First-principles data

## surface-fluorinated monoclinic ZrO2(-111) (F coverage: 18.0 atoms/nm²), reaction Zr* + 4 F* + 3 Si(CH3)3(OCH3)(g) → Zr vacancy + ZrF(OCH3)3(g) + 3 SiF(CH3)3(g) at a top Zr atom (originally bonded to 6 F; already out on the surface, 6.4 Å from its lattice site), rebuilt surface geometry, in-plane cell area 1.33 nm²
RPBE//r2SCAN+rVV10 results
remark: r2SCAN+rVV10 missed its lab check on which materials etch; the surface has many rebuilt forms, and lower ones may exist; the surface is metastable, as it has a lower form
overall reaction energy per removed atom: 0.55 eV